| Crystal | Space group | System | Method | Remark | Result | measured |
|---|---|---|---|---|---|---|
| MnGa₂S₄ (manganese thiogallate) | P3̄m1 | - | rVV10 | not the ground state | volumetric mass density 3.601 g/cm³; ⟨d_NN⟩ 2.323 Å; a 3.740 Å; cell length c 12.28 Å; average distance from the Mn site to its 6 nearest neighbors 2.544 Å | MnGa2S4 (α, C2/c): density 3.6 g/cm³ (X-ray density) |
| PbSi₅C₄Ge₂ | P3m1 | - | r2SCAN | - | volumetric mass density 5.071 g/cm³; ⟨d_NN⟩ 1.983 Å; a 3.435 Å; cell length c 17.34 Å; average distance from the Pb site to its 3 nearest neighbors 2.195 Å | - |
| Cd3HgSSe3 | Pm | - | r2SCAN | - | volumetric mass density 5.951 g/cm³; ⟨d_NN⟩ 2.604 Å; a 7.019 Å; lattice constant b 4.307 Å; cell length c 7.447 Å; lattice angle β of the conventional cell 90.03 degrees | - |
| Sc2Te3 | R-3c | - | HSE06 | - | volumetric mass density 5.175 g/cm³; ⟨d_NN⟩ 2.906 Å; a 7.266 Å; cell length c 19.90 Å; mean Te–neighbor distance (4 nearest neighbors) 2.919 Å | Sc2Te3 (phase not stated): density 5.29 g/cm³ |
| In₂CF₂ | P3̄m1 | - | r2SCAN | - | volumetric mass density 7.087 g/cm³; ⟨d_NN⟩ 2.356 Å; a 3.582 Å; cell length c 5.898 Å; average distance from the In site to its 7 nearest neighbors 2.373 Å | - |
| CuAlGe | F4̄3m | - | PBEsol | - | volumetric mass density 5.466 g/cm³; ⟨d_NN⟩ 2.525 Å; a 5.831 Å; average distance from the Cu site to its 4 nearest neighbors 2.525 Å | - |
| ordered Ti₀.₅Zr₀.₅B₂ | P6/mmm | - | r2SCAN | - | volumetric mass density 5.363 g/cm³; ⟨d_NN⟩ 2.015 Å; a 3.097 Å; cell length c 6.796 Å; average distance from the Ti site to its 12 nearest neighbors 2.392 Å | - |
| PbSiO₄ | P4̄2₁m | - | r2SCAN | - | volumetric mass density 7.811 g/cm³; ⟨d_NN⟩ 1.844 Å; a 4.550 Å; cell length c 6.146 Å; average distance from the Pb site to its 6 nearest neighbors 2.137 Å | - |
| ZrTiP2O | C2/m | - | r2SCAN | - | volumetric mass density 4.157 g/cm³; ⟨d_NN⟩ 2.186 Å; a 11.06 Å; lattice constant b 5.107 Å; cell length c 7.048 Å; lattice angle β of the conventional cell 119.4 degrees | - |
| Ba₂SrO₃ | Cmcm | - | r2SCAN | - | volumetric mass density 5.876 g/cm³; ⟨d_NN⟩ 2.629 Å; a 11.21 Å; lattice constant b 6.398 Å; cell length c 6.465 Å; mean Ba–neighbor distance (6 nearest neighbors) 2.722 Å | - |
| CaGeC | P4/nmm | - | r2SCAN | - | volumetric mass density 3.856 g/cm³; ⟨d_NN⟩ 2.055 Å; a 3.765 Å; cell length c 7.578 Å; mean first-shell distance at the C site 1.802 Å | - |
| ordered SnS₀.₂₅Se₀.₂₅Te₀.₅ | Pm | - | r²SCAN+rVV10 | - | volumetric mass density 5.941 g/cm³; ⟨d_NN⟩ 2.750 Å; a 4.740 Å; lattice constant b 4.216 Å; cell length c 11.76 Å; lattice angle β of the conventional cell 90.36 degrees | - |
| half-Heusler ErPtBi | - | - | PBEsol | - | volumetric mass density 12.88 g/cm³; ⟨d_NN⟩ 2.881 Å; a 6.654 Å; average distance from the Bi site to its 4 nearest neighbors 2.881 Å | - |
| CsKS | P4/nmm | - | PBEsol | - | volumetric mass density 3.255 g/cm³; ⟨d_NN⟩ 3.204 Å; a 5.042 Å; cell length c 8.190 Å; average distance from the K site to its 4 nearest neighbors 3.124 Å | - |
| CaYPdAg | F4̄3m | - | r2SCAN | - | volumetric mass density 6.304 g/cm³; ⟨d_NN⟩ 3.085 Å; a 7.125 Å; average distance from the Pd site to its 8 nearest neighbors 3.085 Å | - |
| Ta2PtTi3 | R-3m | - | r2SCAN | - | volumetric mass density 11.53 g/cm³; ⟨d_NN⟩ 2.731 Å; a 5.284 Å; cell length c 12.52 Å; average distance from the Ti site to its 6 nearest neighbors 2.623 Å | - |
| La5LuIn2N2 | I4/mmm | - | r2SCAN | - | volumetric mass density 7.192 g/cm³; ⟨d_NN⟩ 2.694 Å; a 7.249 Å; cell length c 9.904 Å; average distance from the Lu site to its 2 nearest neighbors 2.291 Å | - |
| KTaO3 | Pm-3m | +1.5% biaxial strain in the (110) plane | r2SCAN | - | volumetric mass density 6.837 g/cm³; ⟨d_NN⟩ 2.167 Å; smallest first-neighbour distance of tantalum 2.003 Å; longest Ta–X distance (X = first-shell neighbor) 2.028 Å; ε_zz (z normal to the (110) plane) -0.966 % | unstrained KTaO3 (cubic perovskite, Pm-3m): density 7.012 g/cm³ |
| Al₂B₂AsP₃ | Pm | - | HSE06 | - | volumetric mass density 3.115 g/cm³; ⟨d_NN⟩ 2.081 Å; a 5.806 Å; lattice constant b 3.514 Å; cell length c 6.359 Å; lattice angle β of the conventional cell 90.16 degrees | - |
| Cu₆In₂N | Fm3̄m | - | r2SCAN | - | volumetric mass density 8.729 g/cm³; ⟨d_NN⟩ 2.197 Å; a 7.805 Å; mean first-shell distance at the Cu site 2.036 Å | - |
| FeCu₃Si₆N₆ | P3̄1m | - | r2SCAN | - | volumetric mass density 2.544 g/cm³; ⟨d_NN⟩ 1.636 Å; a 6.613 Å; cell length c 8.601 Å; mean first-shell distance at the Si site 1.561 Å | - |
| ordered Cs₀.₇₅K₀.₂₅H | Cmmm | - | r2SCAN | - | volumetric mass density 3.053 g/cm³; ⟨d_NN⟩ 3.050 Å; a 8.824 Å; lattice constant b 12.44 Å; cell length c 4.379 Å; mean Cs–neighbor distance (6 nearest neighbors) 3.148 Å | - |
| Mg3Zr | Cmmm | - | r2SCAN | - | volumetric mass density 3.055 g/cm³; ⟨d_NN⟩ 2.917 Å; a 6.262 Å; lattice constant b 9.770 Å; cell length c 2.917 Å; average distance from the Mg site to its 12 nearest neighbors 3.173 Å | - |
| MgAuAgIn | F4̄3m | - | r2SCAN | - | volumetric mass density 9.914 g/cm³; ⟨d_NN⟩ 2.890 Å; a 6.675 Å; average distance from the Au site to its 8 nearest neighbors 2.890 Å | - |